{"compound": "Zn6S5Se", "space_group": "P3m1", "system": "neutral S vacancy (site 3 of 5), 36-atom cell, from the pure elements", "method": "SevenNet-l3i5 (machine-learned potential)", "defect formation energy [eV]": 3.73}
{"compound": "CrGaO3", "space_group": "R3c, rhombohedral", "system": "neutral Ga-on-Cr antisite, 40-atom cell, from the pure elements", "method": "DFT (LDA)", "remark": "doubtful: it includes the strain energy of another functional's geometry", "defect formation energy [eV]": 0.24}
{"compound": "W3MoSi8", "space_group": "Cmmm, orthorhombic", "system": "neutral missing Si atom (next to 3 Mo, 5 Si and 2 W), 36-atom cell, from the pure elements", "method": "DFT-PBE", "defect formation energy [eV]": 2.53}
{"compound": "InGaAl2O6", "space_group": "R3, rhombohedral", "system": "neutral Al-on-In antisite, 40-atom cell, from the pure elements", "method": "DFT-PBEsol", "defect formation energy [eV]": -3.47}
{"compound": "Ge2BiSbS5", "space_group": "R3m", "system": "neutral Sb-on-Bi antisite, 36-atom cell, from the pure elements", "method": "rev-vdW-DF2", "defect formation energy [eV]": 0.15}
{"compound": "Cd4ZnSe4Te", "space_group": "Cm", "system": "neutral Cd vacancy (site 1 of 4), 30-atom cell, from the pure elements", "method": "AM05", "remark": "doubtful: it includes the strain energy of another functional's geometry", "defect formation energy [eV]": 2.49}
{"compound": "InGa3Te4", "space_group": "P3m1", "system": "neutral Te interstitial, 32-atom cell, from the pure elements", "method": "PBE+D3(BJ)", "defect formation energy [eV]": 1.21}
{"compound": "TaSnS4", "space_group": "P2/m, monoclinic", "system": "neutral missing S atom (next to 2 Sn and 1 Ta), 24-atom cell, from the pure elements", "method": "DFT-r2SCAN", "remark": "doubtful: it includes the strain energy of another functional's geometry", "defect formation energy [eV]": 1.15}
{"compound": "FeB-type ZrSi", "system": "neutral interstitial Si, 32-atom cell, Zr-rich", "method": "PET-OMat-S (machine-learned potential)", "defect formation energy [eV]": 5.80}
{"compound": "Rb2CaZnF6", "space_group": "P4/mmm, tetragonal", "system": "neutral missing Rb atom, 30-atom cell, from the pure elements", "method": "DFT-PBEsol", "defect formation energy [eV]": 5.88}
{"compound": "HfTiZr2O8", "space_group": "I-42m, tetragonal", "system": "neutral Ti-on-Zr antisite, 24-atom cell, from the pure elements", "method": "DFT-PBE", "defect formation energy [eV]": 1.48}
{"compound": "NaAg2SbS4", "space_group": "I-42m, tetragonal", "system": "neutral missing Na atom, 32-atom cell, from the pure elements", "method": "DFT-PBE", "remark": "doubtful", "defect formation energy [eV]": 2.93}
{"compound": "GaAl2N3", "space_group": "P3m1, trigonal", "system": "neutral missing N atom (site 3 of 6), 48-atom cell, from the pure elements", "method": "PBE+D3(BJ)", "remark": "doubtful: it includes the strain energy of another functional's geometry", "defect formation energy [eV]": 5.51}
{"compound": "RuIr", "space_group": "P-6m2, hexagonal", "system": "neutral Ir-on-Ru antisite, 36-atom cell, Ru-rich", "method": "DFT-PBE", "remark": "doubtful: it includes the strain energy of another functional's geometry", "defect formation energy [eV]": 0.16}
{"compound": "Bi2O2S", "space_group": "Fmmm", "system": "neutral O vacancy, 25-atom cell, from the pure elements", "method": "optB88-vdW", "remark": "doubtful: it includes the strain energy of another functional's geometry", "defect formation energy [eV]": 3.68}
{"compound": "Sc3Al2N5", "space_group": "C2/m, monoclinic", "system": "neutral missing N atom (next to 1 Al and 5 Sc), 30-atom cell, from the pure elements", "method": "PET-MAD-S 1.6 (machine-learned potential)", "defect formation energy [eV]": 4.64}
{"compound": "TiMoS3Te", "space_group": "P3m1, trigonal", "system": "neutral missing S atom (site 2 of 3), 24-atom cell, from the pure elements", "method": "PBE+D3(BJ)", "defect formation energy [eV]": 1.75}
{"compound": "MgZnSe2", "space_group": "P3m1, trigonal", "system": "neutral missing Se atom (next to 1 Mg and 3 Zn), 36-atom cell, from the pure elements", "method": "DFT-PBE", "defect formation energy [eV]": 3.62}
{"compound": "TiSiC2", "space_group": "R3m, rhombohedral", "system": "neutral interstitial Ti, 28-atom cell, from the pure elements", "method": "MACE-MPA-0 (machine-learned potential)", "defect formation energy [eV]": 0.06}
{"compound": "Mg2CdZn2O5", "space_group": "R3m, rhombohedral", "system": "neutral interstitial Zn, 30-atom cell, from the pure elements", "method": "DFT (LDA)", "remark": "doubtful: it includes the strain energy of another functional's geometry", "defect formation energy [eV]": 1.83}
{"compound": "Mg4SiGe", "space_group": "R-3m, rhombohedral", "system": "neutral Ge-on-Si antisite, under +1.6% of biaxial strain in the (0001) plane ({111} on the underlying cubic axes), 24-atom cell, from the pure elements", "method": "AM05", "remark": "doubtful: it includes the strain energy of another functional's geometry", "defect formation energy [eV]": -0.37}
{"compound": "2H-GaCuO2", "space_group": "P63/mmc, hexagonal", "system": "neutral H interstitial defect, 32-atom cell, from the pure elements", "method": "DFT-PBE", "defect formation energy [eV]": 0.83}
{"compound": "MnB2", "space_group": "P6/mmm, hexagonal", "system": "neutral missing B atom, 24-atom cell, B-rich", "method": "WC", "remark": "doubtful: it includes the strain energy of another functional's geometry", "defect formation energy [eV]": 0.63}
{"compound": "NbWSe4", "space_group": "P-6m2, hexagonal", "system": "neutral missing Se atom (next to 3 Nb), 24-atom cell, from the pure elements", "method": "r2SCAN+rVV10", "defect formation energy [eV]": 2.44}
{"compound": "GaP", "space_group": "R-3m, rhombohedral", "system": "neutral H interstitial defect, 28-atom cell, Ga-rich", "method": "DFT-PBE", "defect formation energy [eV]": 1.27}
{"compound": "1T-LiTiS2", "system": "neutral missing S atom, 36-atom cell, from the pure elements", "method": "DFT-PBEsol", "defect formation energy [eV]": 3.24}
{"compound": "Zr2InC MAX phase", "system": "neutral interstitial Zr, 32-atom cell, from the pure elements", "method": "DFT-r2SCAN", "defect formation energy [eV]": 3.85}
{"compound": "WTi3Si3Ge", "space_group": "Pm, monoclinic", "system": "neutral Ge-on-W antisite, 32-atom cell, from the pure elements", "method": "DFT-r2SCAN", "defect formation energy [eV]": 1.20}
{"compound": "ZrTi3Si8", "space_group": "Amm2, orthorhombic", "system": "neutral Zr-on-Ti antisite (site 1 of 2), 36-atom cell, from the pure elements", "method": "PET-OMAD-S (machine-learned potential)", "defect formation energy [eV]": -0.02}
{"compound": "Ga2PSb", "space_group": "P3m1, trigonal", "system": "neutral missing P atom, 36-atom cell, from the pure elements", "method": "PET-OMat-S (machine-learned potential)", "defect formation energy [eV]": 1.89}
{"compound": "cotunnite (PbCl2)", "space_group": "Pnma", "system": "neutral Pb vacancy, 24-atom cell, Cl-rich", "method": "PW91", "remark": "doubtful: it includes the strain energy of another functional's geometry", "defect formation energy [eV]": 0.58}
{"compound": "In5AlN6", "space_group": "R3, rhombohedral", "system": "neutral Cu interstitial defect, 24-atom cell, from the pure elements", "method": "DFT-PBE", "remark": "doubtful: it includes the strain energy of another functional's geometry", "defect formation energy [eV]": 3.67}